Task: estimate the DFT (r2SCAN) result for an Ag_Zr center in WC-type zirconium monotelluride (1/18 substitution).
Answer: density of states within about 0.4 eV of the Fermi level 0.368 states/eV per atom

Task: estimate the DFT (PBEsol) result for Mg2In7(10-10) (P-31m, trigonal) (10.3 Å slab).
Answer: density of states within about 0.2 eV of the Fermi level 0.458 states/eV per atom

Q: What does PET-OMat-S (machine-learned potential) give for a Fe_Ge center in Mn2Ge (P63/mmc, hexagonal) (1/12 substitution)?
A: The substitution energy is 1.00 eV.

Task: estimate the DFT (r2SCAN) result for a Sn_Bi center in LiBi (P4/mmm, tetragonal) (1/16 substitution).
Answer: substitution energy 0.22 eV

Q: What does HLE16 give for KLiO(001) (Cmce, orthorhombic) (9.6 Å slab)?
A: The electron affinity is 1.58 eV.

Q: What does hybrid DFT (HSE06) give for In2Ga4PAs5 (Cm, monoclinic)?
A: The theoretical widest gap near the Fermi level is 1.061 eV and the theoretical gap between filled and empty levels is 1.061 eV.

Task: estimate the hybrid DFT (HSE06) result for In7GaGeP7 (P1, triclinic) (two dopants in close proximity) (remark: doubtful: it includes the strain energy of another functional's geometry).
Answer: interaction energy of the pair (negative for attraction) -0.513 eV

Q: What does DFT (r2SCAN) give for Pt substituting for Mg in MgGeP2 (I-42d) (1 in 8)?
A: The lattice constant a is 5.785 Å, the lattice constant c is 10.32 Å, the mean distance from the doped site to its 4 nearest neighbours is 2.350 Å and the change in volume per atom is -1.847 %.

Q: What does r2SCAN+rVV10 give for Zn substituting for Pd in PdAl (P213) (1 in 16)?
A: The density of states within about 0.4 eV of the Fermi level is 0.157 states/eV per atom.

Q: What does LDA+SOC give for La substituting for U in UReB3 (P63/mmc) (1 in 6)?
A: The substitution energy is 1.67 eV.

Task: estimate the BEEF-vdW result for a neutral Pd_La center (next to 8 Cu and 4 Pd) in La2PdCu3 (Fmmm, orthorhombic) (simulation box of 36 atoms).
Answer: density of states within about 0.4 eV of the Fermi level 0.611 states/eV per atom

Q: What does HSE06+D3(BJ) give for a neutral Te-on-I antisite in HfTeHI (R3m) (28-atom cell)?
A: The theoretical widest gap near the Fermi level is 2.016 eV and the theoretical gap between filled and empty levels is 0.000 eV.

Task: estimate the DFT (r2SCAN) result for the (110) surface of Cd2OS (I-42d) (5.8 Å film).
Answer: ionization energy 5.89 eV

Task: estimate the PET-OMAD-S (machine-learned potential) result for La4AuAg2Ga(10-10) (R-3m, rhombohedral) (6.1 Å slab).
Answer: surface energy 0.82 J/m²

Q: What does HSEsol give for a nanosheet of boron monoselenide (BSe) (P-3m1, trigonal) (2-layer stack) (remark: doubtful: the cell may not be fully relaxed)?
A: The theoretical smallest direct gap is 3.902 eV.

Task: estimate the SevenNet-l3i5 (machine-learned potential) result for a neutral Sc_Pt center in Sc5PtPd2 (Fmmm, orthorhombic) (32-atom supercell, elemental reference states).
Answer: formation energy 3.24 eV

Q: What does DFT (r2SCAN) give for ScPtGa(010) (Pnma, orthorhombic) (8.7 Å slab)?
A: The work function is 4.37 eV.

Q: What does r2SCAN+rVV10 give for Fe2Ge (I4/mmm)?
A: The density of states within about 0.2 eV of the Fermi level is 0.566 states/eV per atom, the mean Fermi velocity is 4.877 10⁵ m/s, the spin polarisation near the Fermi level is -49.47 % and the largest spin moment on one atom is 2.748 μB.

Task: estimate the PET-MAD-S 1.6 (machine-learned potential) result for a Zn_As center (next to 4 Y and 2 Zr) in Y3ZrAs4 (Cmmm, orthorhombic) (1/16 substitution).
Answer: substitution energy 3.37 eV

Task: estimate the HSEsol result for the (100) surface of Zr5Cu2Al (I4/mmm) (10.7 Å film).
Answer: density of states within about 0.2 eV of the Fermi level 0.758 states/eV per atom

Task: estimate the DFT (PBEsol) result for a (110) slab of Cs2NaTiBr6 (approximately 8 Å thick, with Cl on the outermost Br sites).
Answer: electron affinity 3.71 eV

Q: What does DFT (PBEsol) give for a (110) slab of Ta2AuAl (approximately 8 Å thick, with Ga on the outermost Al sites)?
A: The density of states within about 0.2 eV of the Fermi level is 0.807 states/eV per atom.

Q: What does AM05 give for In3Ga2AlP4Sb2 (Cm) (remark: doubtful: it includes the strain energy of another functional's geometry)?
A: The formation energy is -0.17 eV per atom.

Task: estimate the MACE-MPA-0 (machine-learned potential) result for MnIr2Co (I-4m2, tetragonal).
Answer: shear modulus (Hill average) 145.4 GPa, Young's modulus (Hill average) 366.0 GPa, elastic constant C11 391.0 GPa, elastic constant C12 205.6 GPa, elastic constant C13 168.4 GPa and elastic constant C33 410.2 GPa